Calculated properties

1. gas-phase dissociation SiCl3(dmae) → SiCl3 + dmae, dmae: 2-dimethylaminoethoxo: r2SCAN-D4//ωB97X-D3(BJ) (remark: not checked against measurements) BDE(0 K) 4.51 eV
2. gas-phase Rh(SiH3)(CO)3 fragmentation yielding Rh(SiH3)(CO)2 and CO: r2SCAN-D4//ωB97X-D3(BJ) (remark: not checked against measurements) BDE(0 K) 1.53 eV
3. dissociation of CHBr3 into CBr3 and H in the gas phase: B2GP-PLYP-D3(BJ)//ωB97X-D3(BJ) (remark: not checked against measurements) BDE(0 K) 3.88 eV
4. gas-phase dissociation InMe2(SH) → InMe(SH) + CH3: CCSD(T)//ωB97X-D3(BJ) (remark: not checked against measurements) BDE(0 K) 2.69 eV
5. gas-phase dissociation c-C3F6 → C3F5 (SMILES F[C]1C(F)(F)C1(F)F) + F, parent molecule: hexafluorocyclopropane: CCSD(T)//ωB97X-D3(BJ) (remark: not checked against measurements) BDE(0 K) 5.00 eV
6. the gas-phase dissociation V(O)Me2 → VMe2 + O: r2SCAN-D4//ωB97X-D3(BJ) (remark: not checked against measurements) BDE(0 K) 6.87 eV
7. the gas-phase dissociation Pt(CO)2 → Pt(CO) + CO: PBE0-D3(BJ)//ωB97X-D3(BJ) (remark: not checked against measurements) BDE(0 K) 2.19 eV
8. gas-phase dissociation Hf(EtCp)(NMe2) → Hf(EtCp) + NMe2: ωB97M-V//ωB97X-D3(BJ) (remark: not checked against measurements; spin-contaminated) BDE(0 K) 3.87 eV